[r²SCAN] amorphous multicomponent oxide with In, Ga and Zn cations in a mole ratio of 1:4:1, O atom (bonded to 3 Ga; 3.51 Å from the defect) at interstitial H (charge -1; as a hydroxyl; nearest metals Ga at 2.3 Å, Ga at 2.4 Å, Ga at 2.6 Å, Ga at 2.7 Å and Ga at 2.8 Å) (remark: such values missed their lab check; a learned potential made the glass; metals trap two of the electrons, and in HSE06 such forms are almost never as stable as charge +1; includes a lasting rearrangement of the glass): NQCC C_Q for ¹⁷O = 3.53 MHz, quadrupolar asymmetry = 0.54
[HSE06 on r2SCAN geometries] amorphous oxide of Ga and Zn in the atomic ratio 1:1, O atom (bonded to 2 Ga and 2 Zn; to 2 Ga and 1 Zn without the defect; 3.38 Å from the defect) at an O vacancy (charge +2; the missing O was bonded to 1 Ga and 2 Zn; nearest metals Zn at 1.9 Å, Ga at 2.4 Å, Zn at 2.4 Å, Ga at 2.7 Å and Zn at 2.8 Å) (remark: such values missed their lab check; a learned potential made the glass): NQCC C_Q for ¹⁷O = -1.42 MHz
[r²SCAN] amorphous Ga-Zn oxide (Ga:Zn = 1:5), O atom (bonded to 4 Zn; 2.65 Å from the defect) at interstitial H (charge +1; as a hydroxyl; nearest metals Zn at 2.4 Å, Zn at 2.5 Å, Zn at 2.5 Å, Zn at 2.6 Å and Zn at 2.8 Å) (remark: such values missed their lab check; a learned potential made the glass; includes a lasting rearrangement of the glass; the sign means little, as η is near 1): NQCC C_Q for ¹⁷O = 1.78 MHz, quadrupolar asymmetry = 0.93
[r²SCAN] amorphous oxide of Ga and Zn in the atomic ratio 1:2, O atom (bonded to 1 Ga and 3 Zn at 1.88 to 2.07 Å), defect-free, quenched sample 7 (remark: such values missed their lab check; a learned potential made the glass): NQCC C_Q for ¹⁷O = -2.45 MHz, quadrupolar asymmetry = 0.74
[LAK on r2SCAN geometries] amorphous multicomponent oxide with In, Ga and Zn cations in a mole ratio of 2:1:3, O atom (bonded to 2 In, 1 Ga and 1 Zn; to 2 In and 1 Zn without the defect; 3.67 Å from the defect) at interstitial H (charge -1; as H on metal; nearest metals Zn at 1.5 Å, Zn at 1.8 Å, Zn at 1.9 Å, Zn at 2.9 Å and Zn at 3.4 Å) (remark: such values missed their lab check; a learned potential made the glass; usually not the lowest form at this charge; includes a lasting rearrangement of the glass): NQCC C_Q for ¹⁷O = -1.00 MHz
[LAK on r2SCAN geometries] amorphous oxide of In and Ga in the atomic ratio 2:1, O atom (bonded to 1 In and 2 Ga; 3.69 Å from the defect) at an O vacancy (charge 0; the missing O was bonded to 2 In and 1 Ga; nearest metals Ga at 1.6 Å, In at 2.0 Å, In at 2.6 Å, In at 3.1 Å and In at 3.4 Å) (remark: such values missed their lab check; a learned potential made the glass): NQCC C_Q for ¹⁷O = -3.56 MHz
[LAK on r2SCAN geometries] amorphous oxide of Ga and Zn in the atomic ratio 5:1, O atom (bonded to 4 Ga; 2.60 Å from the defect) at an O vacancy holding two H (charge 0; as two H on metals; the missing O was bonded to 3 Ga; nearest metals Ga at 1.7 Å, Ga at 1.9 Å, Ga at 2.1 Å, Zn at 2.9 Å and Ga at 3.0 Å) (remark: such values missed their lab check; a learned potential made the glass): NQCC C_Q for ¹⁷O = 2.70 MHz
[LAK on r2SCAN geometries] amorphous In-Ga oxide (In:Ga = 1:5), O atom (bonded to 1 In and 2 Ga; 3.25 Å from the defect) at interstitial H (charge +1; as a hydroxyl; nearest metals Ga at 2.3 Å, Ga at 2.5 Å, In at 2.8 Å, Ga at 2.8 Å and In at 3.3 Å) (remark: such values missed their lab check; a learned potential made the glass; includes a lasting rearrangement of the glass): NQCC C_Q for ¹⁷O = 4.03 MHz
[r²SCAN] amorphous In-Ga-Zn oxide (In:Ga:Zn = 2:3:1), O atom (bonded to 2 In and 2 Ga; to 1 In and 2 Ga without the defect; 2.42 Å from the defect) at interstitial H (charge -1; as H on metal; nearest metals Ga at 1.9 Å, Ga at 2.0 Å, In at 2.0 Å, Zn at 2.6 Å and In at 3.3 Å) (remark: such values missed their lab check; a learned potential made the glass; usually not the lowest form at this charge): NQCC C_Q for ¹⁷O = 4.25 MHz, quadrupolar asymmetry = 0.45
[HSE06 on r2SCAN geometries] amorphous multicomponent oxide with In, Ga and Zn cations in a mole ratio of 5:1:6, O atom (bonded to 2 In and 2 Zn; 3.25 Å from the defect) at an O vacancy (charge 0; the missing O was bonded to 1 In, 1 Ga and 2 Zn; nearest metals Ga at 1.4 Å, Zn at 1.6 Å, Zn at 1.7 Å, In at 2.7 Å and Zn at 3.3 Å) (remark: such values missed their lab check; a learned potential made the glass): NQCC C_Q for ¹⁷O = 3.74 MHz
[r²SCAN] amorphous multicomponent oxide with In, Ga and Zn cations in a mole ratio of 5:1:3, O atom (bonded to 1 In, 1 Ga and 2 Zn; 3.41 Å from the defect) at an O vacancy (charge +2; the missing O was bonded to 2 In and 2 Zn; nearest metals Zn at 1.8 Å, Zn at 2.0 Å, In at 2.4 Å, In at 2.4 Å and Ga at 3.1 Å) (remark: such values missed their lab check; a learned potential made the glass; includes a lasting rearrangement of the glass): NQCC C_Q for ¹⁷O = 1.66 MHz, quadrupolar asymmetry = 0.65
[r²SCAN] amorphous multicomponent oxide with In, Ga and Zn cations in a mole ratio of 3:2:1, O atom (bonded to 3 In and 1 Ga; 2.80 Å from the defect) at an O vacancy holding one H (charge +1; as H on metal; the missing O was bonded to 1 Ga and 3 Zn; nearest metals Ga at 1.8 Å, Zn at 2.1 Å, Zn at 2.4 Å, Zn at 2.5 Å and In at 3.2 Å) (remark: such values missed their lab check; a learned potential made the glass): NQCC C_Q for ¹⁷O = 2.75 MHz, quadrupolar asymmetry = 0.43